DFT results

compound; symmetry; functional; result
magnesium cobalt arsenide Mg₄Co₇As₆; Im-3m, cubic; r2SCAN; "interband ε_2 at 0.5 eV 20; interband ε_2 at 0.75 eV 27; interband ε_2 at 1 eV 39; interband ε_2 at 1.25 eV 28; interband ε_2 at 1.5 eV 24; interband ε_2 at 2 eV 22"
Am₂O₂Cl; P-3m1, trigonal; r2SCAN; "ρλ figure of merit along the worst transport axis 43.8 ×10⁻¹⁶ Ω m²; spin polarization of the current 100 %"
lanthanum ruthenium palladium arsenide La₂RuPd₃As₄; P-4m2, tetragonal; r2SCAN; "5d orbital population per La atom (occupied states) 2.1; occupied La 5d band center relative to the Fermi level -2.80 eV; 4f orbital population per La atom (occupied states) 0.2; occupied La 4f band center relative to the Fermi level -1.99 eV; 4d orbital population per Ru atom (occupied states) 7.4; occupied Ru 4d band center relative to the Fermi level -2.21 eV"
HfMoMn; Imma; r2SCAN; "plasma energy 3.15 eV; r.m.s. Fermi speed 3.22 ×10⁵ m/s; ρ·λ 16.8 ×10⁻¹⁶ Ω m²; lowest plasma frequency ω_p 2.17 eV; ω_p,max 3.68 eV; product of bulk resistivity and mean free path (ρ_0λ) along the optimal axis 12.5 ×10⁻¹⁶ Ω m²"
USe₂I₂; P-1, triclinic; r2SCAN+rVV10; "valence-band density-of-states effective mass 17 m_e; effective density of states for holes at T = 300 K 1.8e+21 per cm³; energy separation to the next valence band of the same spin 0.00 eV"
Hf-Co-Zn compound HfCo₂Zn; P4/mmm, tetragonal; r2SCAN; "interband ε_2 at 3 eV 18; interband ε_2 at 5 eV 9.4"
Ba2InGa3; Fmmm; r2SCAN; theoretical band gap 0.0 eV
Sc-Mg-Ni compound ScMg₃Ni₄; P4/mmm, tetragonal; r2SCAN; "G-modulus 45.6 GPa; E-modulus 118 GPa; Poisson's ratio ν 0.30; mass density 5.13 g/cm³; K 97.5 GPa; A_U 1.4"
Na3Au2Sn4; C2/m; r2SCAN; "unscreened Drude plasma energy 3.22 eV; smallest eigenvalue of the unscreened plasma frequency tensor 2.03 eV; lowest plasmon excitation energy 11.60 eV; total solar absorptance of an opaque surface 49 %; daylight transmission at 10 nm thickness 16 %; hyperbolic window width 0.04 eV"
Sc-Rh-Ga compound ScRh₆Ga₅; Cmmm, orthorhombic; r2SCAN; "unscreened Drude plasma energy 3.92 eV; smallest eigenvalue of the unscreened plasma frequency tensor 3.44 eV; lowest plasmon excitation energy 18.88 eV; total solar absorptance of an opaque surface 50 %; daylight transmission at 10 nm thickness 28 %; hyperbolic window width 0.00 eV"
yttrium palladium indium silicide Y₃PdIn₃Si₂; P-62m, hexagonal; r2SCAN; "plasma energy 3.15 eV; r.m.s. Fermi speed 4.59 ×10⁵ m/s; ρ·λ 24.1 ×10⁻¹⁶ Ω m²; lowest plasma frequency ω_p 2.71 eV; ω_p,max 3.35 eV; product of bulk resistivity and mean free path (ρ_0λ) along the optimal axis 21.8 ×10⁻¹⁶ Ω m²"
magnesium cobalt niobium oxide Mg₃₀CoNbO₃₂; P4/mmm, tetragonal; r2SCAN+U; ΔH_f -2.9 eV atom⁻¹